When the Sn(NH2)2⁻ + F dissociation channel of electron attachment to an isolated SnF(NH2)2 molecule is calculated with B2GP-PLYP-D3(BJ)//ωB97X-D3(BJ) (remark: not checked against measurements), the 0 K thermochemical threshold energy is 3.01 eV.
When the reaction O-H* + Hf(NMe2)4 → O-Hf(NMe2)3* + HNMe2 (Hf(NMe2)4 = tetrakis(dimethylamido)hafnium) at a full inhibitor layer of butylamine (bound by BuNH2 + OH* → C4H10N* + H2O; 4.2 per nm²) on amorphous HfO2 with 6.7 OH/nm² (1.19 nm² surface unit cell) is calculated with rev-vdW-DF2//r2SCAN+rVV10 (remark: not checked against measurements; a surface atom is drawn up, over an unknown barrier; an unconfirmed saddle; one patch of a glass that a learned potential made), the energy of the transition state with respect to the separated reactants is 1.89 eV, the surface reaction barrier starting from the adsorbed state is 2.54 eV and the TS energy on the inhibited surface relative to that on the uninhibited surface, each at its best site is 3.56 eV.
When e + Mo(O2CH)3 → O2CH + Mo(O2CH)2+ + 2e (dissociative ionization, gas phase) is calculated with ωB97M-V//ωB97X-D3(BJ) (remark: not checked against measurements), the 0 K thermochemical threshold energy is 12.16 eV.
We ran RPBE ΔSCF on r2SCAN+rVV10 geometries on a C atom (bonded to 2 H and 2 C; one of 2 alike) of intact adsorbed butanal on bare Ru(0001) (coverage 0.99 per nm²) (remark: its lab check passed, but had no case like this) and found that its C 1s XPS peak position on a Fermi-referenced binding-energy scale calibrated with one measured line is 284.72 eV.
When the reaction Mo(CO)6 → Mo(CO)5* + CO on 2×1 reconstruction of the Si0.5Ge0.5 (100) surface terminated with one hydrogen per dimerized atom (1.22 nm² periodic slab, gas held at 10 Pa) is calculated with transition-state theory on optB88-vdW//r2SCAN+rVV10 (remark: r2SCAN+rVV10 missed its lab check on sticking probabilities; one random arrangement of the alloy), the log10 of net reaction events per site per second at 150 °C, disregarding competing reactions is -9.1, the log10 of net reaction events per site per second at 250 °C, disregarding competing reactions is -7.2, the log10 of net reaction events per site per second at 350 °C, disregarding competing reactions is -5.9 and the log10 of net reaction events per site per second at 450 °C, disregarding competing reactions is -4.9.
When a Zn atom (neighbours O at 1.93, 1.94 and 2.02 Å; H at 1.56 Å; nearest metal Zn at 2.75 Å; 1.56 Å from the defect) at an O vacancy holding one H (charge -1; as H on metal; the missing O was bonded to 3 In and 1 Zn; nearest metals In at 1.8 Å, In at 2.0 Å, Zn at 2.1 Å, In at 3.2 Å and In at 3.4 Å) in amorphous In-Zn-O with In:Zn = 2:1 is calculated with r2SCAN (remark: not checked against measurements; a learned potential made the glass; it may ionize in a larger cell; metals trap two of the electrons, and in HSE06 such forms are almost never as stable as charge +1; includes a lasting rearrangement of the glass; without the cell's charged background, about 0.2 eV higher per unit of positive charge; with the core hole its sign may differ), the Zn 1s XPS binding energy shift (initial-state approximation) referenced to the mean of all Zn sites in the defect-free film is 0.78 eV and the ΔEB(Zn 1s, initial state) with respect to the same site in the defect-free cell is 0.61 eV.
We ran r2SCAN+rVV10 on Hf(NMe2)4 adsorbed on hydroxylated monoclinic ZrO2(-111), with 4.5 bridging OH per nm² (coverage 0.75 per nm², intact) (remark: not checked against measurements; a bond of the surface opens) and found that its Ead (negative values indicate attraction to the surface) is -2.99 eV.
When Al(CH3)3 adsorbate on Al-terminated γ-TiAl (110) is calculated with detailed balance with unit sticking on r2SCAN+rVV10//rev-vdW-DF2 (remark: the same calculation in rev-vdW-DF2 missed its lab check on binding energies; some starts fell apart, so it may be short-lived; the slab's lower magnetic state isn't used), the log10(kd/s⁻¹) for desorption at 200 °C is 5.7, the log10(kd/s⁻¹) for desorption at 300 °C is 7.8 and the log10(kd/s⁻¹) for desorption at 400 °C is 9.2.
We ran DD-PBE0 on a-In-Ga-Zn-O (In:Ga:Zn = 3:1:1) containing an O_i defect (site where the defect of charge 0 relaxes into a peroxide species, one O with Zn and Ga neighbors at 1.97 and 2.04 Å, its partner with In neighbors at 2.09 and 2.19 Å) (remark: a learned potential made the glass; not checked against measurements, and a related check on crystals missed; a single hole may be bound too weakly; one site in one model) and found that its Ec − ε(0/-1) is -0.06 eV, its Ec − ε(-1/-2) is 1.46 eV, its ε(0/-1) − Ev is 3.03 eV and its ε(-1/-2) − Ev is 1.51 eV.
We ran ωB97X-D3(BJ) on Zn(CH3)2 + SiF2 → Zn(SiF2CH3)(CH3) (insertion, gas phase) and found that its zinc–carbon distance across the broken bond in the product is 3.66 Å, its MBO of the broken Zn–C bond in the product is 0.00, its new Zn–Si bond length in the product is 2.37 Å, its MBO of the newly formed Zn–Si bond in the product is 0.89, its new Si–C bond length in the product is 1.86 Å and its MBO of the newly formed Si–C bond in the product is 1.12.
When N loss from TaNF* to give TaF* and N* on N-terminated ε-TaN(10-11) is calculated with optB88-vdW//rev-vdW-DF2 (remark: the same calculation in rev-vdW-DF2 missed its lab check; the saddle has no imaginary mode on a rigid slab), the activation energy from the adsorbed reactant is 1.31 eV.
We ran B2GP-PLYP-D3(BJ)//ωB97X-D3(BJ) on TeHBr → TeBr + H (gas phase) (remark: not checked against measurements) and found that its bond dissociation energy at 0 K is 2.45 eV.
We ran transition-state theory with Eckart tunneling on r2SCAN-D4//ωB97X-D3(BJ) on the gas-phase abstraction Si(CH3)4 + OH → Si(CH2)(CH3)3 + H2O and found that its common logarithm of the high-pressure limiting rate coefficient in cm³ molecule⁻¹ s⁻¹ at 100 °C is -9.3, its common logarithm of the high-pressure limiting rate coefficient in cm³ molecule⁻¹ s⁻¹ at 200 °C is -9.5, its common logarithm of the high-pressure limiting rate coefficient in cm³ molecule⁻¹ s⁻¹ at 300 °C is -9.7 and its common logarithm of the high-pressure limiting rate coefficient in cm³ molecule⁻¹ s⁻¹ at 400 °C is -10.0.
When the gas-phase dissociation AlMe2(nBu)⁺ → AlMe2⁺ + nBu is calculated with ωB97M-V//ωB97X-D3(BJ) (remark: not checked against measurements), the energy of dissociation at 0 K is 1.32 eV.
We ran LDA on the Ruddlesden-Popper phase Sr2TiO4 with 2 La-for-Sr and 2 Na-for-Sr substitutions per 4 formula units (lowest arrangement found, stress-free, space group Cmm2, the ideal Ruddlesden-Popper cell's axes a ≤ b) (remark: not checked against measurements) and found that its unit cell parameter a is 3.803 Å, its lattice parameter b is 3.805 Å, its lattice constant c is 12.371 Å, its V/Z is 89.52 Å3 and its average M–X–M angle between connected octahedra is 168.2 degrees.
When HF2⁻-induced Ge–Ge cleavage of Ge(OH)3-GeH3 in water (cluster model for Ge) (plus 3 explicit H2O, etchant conc. 1 M, proceeding associatively) is calculated with ωB97M-V/C-PCM//B3LYP-D4 (remark: this method missed its lab check), the Gibbs free energy of association of the separated reactants into the reactant complex at 25 °C is 10.3 kJ/mol, the free energy of the Ge–F bond-forming transition state TS1 relative to the isolated reactants at 25 °C is 39.8 kJ/mol, the Gibbs free energy at 25 °C of adduct intermediate Int1 referenced to the infinitely separated reactants is 17.7 kJ/mol, the ΔG_TS2 (Ge-Ge breaking, T = 25 °C, relative to the free reactants) is 122.6 kJ/mol, the G(INT2) − G(separated reactants) at 25 °C (bond broken, new group on the center) is 125.8 kJ/mol and the ΔG(separated reactants → H-transfer TS3) at 25 °C is 122.8 kJ/mol.
When Ge-doped m-ZrO2 (P21/c), 6.25 cat% Ge (polar-phase (001) in-plane lattice, ε∥ = +2%, this phase in its lowest-energy epitaxial orientation, single quasirandom Zr30Ge2O64 supercell) is calculated with r2SCAN+rVV10, the cell angle beta is 98.8 degrees, the cell volume per cation is 35.11 Å3 and the average biaxial film stress σf (compressive negative) is 1.5 GPa.
When an O atom (bonded to 2 Ga and 1 Zn; 2.90 Å from the defect) at an O vacancy holding one H (charge -1; as H on metal; the missing O was bonded to 2 In, 1 Ga and 1 Zn; nearest metals Ga at 1.7 Å, Zn at 2.6 Å, In at 2.6 Å, In at 3.0 Å and Zn at 3.4 Å) in low-density a-InGaZnO4 model with ρ = 4.75 g·cm⁻³ is calculated with HSE06 on r2SCAN geometries (remark: such values missed their lab check; a learned potential made the glass; it may ionize in a larger cell; metals trap two of the electrons, and in HSE06 such forms are almost never as stable as charge +1; includes a lasting rearrangement of the glass), the C_Q(¹⁷O) is 5.45 MHz.
When an O vacancy near the interface of an amorphous HfO2 layer on a WSe2 monolayer (interface 2, depth 4.2 Å into a-HfO2, 3 hafnium neighbors) is calculated with HSE06+D3(BJ) (remark: one site in one model; shallow levels aren't counted; a nearby site is lower; a lower state of another sort isn't counted; a lower structure may be missing), the q_stable at EF = EV(monolayer WSe2) is 2 e and the ground-state defect charge q with εF at the monolayer WSe2 conduction-band minimum is 0.00 e.
We ran optB88-vdW//rev-vdW-DF2 on Ru(CH3C(O)CC(CH3)O) adsorbed on Ru/Si-terminated CsCl-type RuSi(110) (remark: the same calculation in rev-vdW-DF2 missed its lab check) and found that its formation energy referenced to solid Ru and gas-phase CH4, H2O and H2 is 5.84 eV.
We ran HISS on Cu on Ga's site in wurtzite GaN (space group P63mc) (net spin 1 μB at charge -1 and 0 μB at charge -2) (remark: such barriers missed their lab check, and real ones can be far lower) and found that its height of the crossing point above the initial-state minimum in the configuration coordinate diagram, electron capture at q = -1 is 0.04 eV and its activation barrier for capture of an electron at charge -1, Marcus model is 0.03 eV.
When the gas-phase ion-pair dissociation e⁻ + ReOBr → ReO⁺ + Br⁻ + e⁻ is calculated with PBE0-D3(BJ)//ωB97X-D3(BJ) (remark: not checked against measurements; a ground state's spin is unsure), the 0 K thermochemical threshold energy is 9.28 eV.
We ran r2SCAN-D4//ωB97X-D3(BJ) on the removal of CF3 from gaseous C2F5Br to leave CF2Br (parent molecule: bromopentafluoroethane) (remark: not checked against measurements) and found that its bond dissociation energy at 0 K is 3.56 eV.
When MoCl5 adsorbed on a full inhibitor layer of 1-octanethiol (bound by OctSH + OH* → C8H17S* + H2O; 4.5 per nm²) on amorphous Al2O3 with 7.2 OH/nm² (1.11 nm² periodic slab, gas held at 10 Pa) is calculated with transition-state theory on optB88-vdW//r2SCAN+rVV10 (remark: not checked against measurements; one patch of a glass that a learned potential made; the slab has a lower form; with estimated vibrations), the lg θeq for molecular adsorption at 400 °C, with no reactions considered is -8.4.
When a Zn atom (bonded to 4 O; 3.06 Å from the defect) at interstitial H (charge +1; as a hydroxyl; nearest metals Zn at 2.4 Å, Ga at 2.4 Å, In at 2.7 Å, Zn at 3.1 Å and In at 3.1 Å) in amorphous In-Ga-Zn oxide (In:Ga:Zn = 1:3:2) is calculated with r2SCAN (remark: such values missed their lab check; a learned potential made the glass), the ⁶⁷Zn C_Q is -13.4 MHz and the electric-field-gradient (EFG) asymmetry η is 0.72.
When SnO2:W (P42/mnm, 2.08% of Sn sites, [W] = 5.7×10²⁰ cm⁻³) (regularly spaced neutral dopants, constrained to the pristine r2SCAN cell, no SO coupling) is calculated with LAK on r2SCAN geometries (remark: not checked against measurements), the band velocity renormalization v/v_undoped at the Fermi surface (corrected for Brillouin-zone folding) is 0.98, the Bloch character of the unfolded band at the Fermi energy is 98 %, the contribution of tungsten orbitals to the band on the Fermi surface (FS) is 0.3 % and the host band weight on the substitution site before doping (at the Fermi surface) is 1.2 %.
When the reaction MoF6 → MoF5* + F* at a full inhibitor layer of (dimethylamino)trimethylsilane (bound by SiMe3(NMe2) + H* → SiC3H9* + C2H7N; 2.8 per nm²) on amorphous SiO2 with 4.1 OH/nm² (1.45 nm² periodic slab, gas held at 10 Pa) is calculated with transition-state theory on HSE06-D3(BJ)//r2SCAN+rVV10 (remark: not checked against measurements; from a constrained structure, not a true saddle; includes a rearrangement of the surface; one patch of a glass that a learned potential made; the slab has a lower form; with estimated vibrations), the lg(k/s⁻¹) for the reaction starting from the adsorbed state, 400 °C is 2.9.
We ran B2GP-PLYP-D3(BJ)//ωB97X-D3(BJ) on the gas-phase dissociative ionization e⁻ + BMe2(NEtMe) → BMe(NEtMe) + CH3⁺ + 2 e⁻ (remark: not checked against measurements) and found that its 0 K thermochemical threshold energy is 14.02 eV.
When the process SbOCl3(g) + e⁻ → SbCl3(g) + O⁺(g) + 2e⁻ is calculated with ωB97M-V//ωB97X-D3(BJ) (remark: not checked against measurements), the 0 K thermochemical threshold energy is 15.96 eV.
When the gas-phase dissociative ionization e⁻ + TaCl4(dmae) → TaCl3(dmae) + Cl⁺ + 2 e⁻ (dmae: 2-dimethylaminoethoxo) is calculated with ωB97M-V//ωB97X-D3(BJ) (remark: not checked against measurements), the 0 K thermochemical threshold energy is 16.80 eV.
We ran HSE06 on fluorine incorporated in place of oxygen in an amorphous In-Ga-O network (In-to-Ga ratio of 3 to 1) (average of 4 sites where the defect anion has 3 In and 1 Ga neighbors, Fermi level at the CBM, relative to ½F2 and ½O2) (remark: a learned potential made the glass; not checked against measurements; some sites trap no further electrons) and found that its formation energy in charge state +1 is -1.01 eV.
When ZrO2 (polar orthorhombic Pca2₁) doped with Sb on 12.5% of the cation sublattice and charge-balanced by vacancies on 3.12% of O sites (zero stress, single Zr28Sb4O62 SQS, homogeneous polarization switching via the tetragonal phase) is calculated with r2SCAN+rVV10 (remark: not checked against measurements), the energy difference between the reversed and initial states at fixed dopant positions is 25.7 meV per formula unit and the Ps along c (ΔP/2) is 36.2 μC/cm².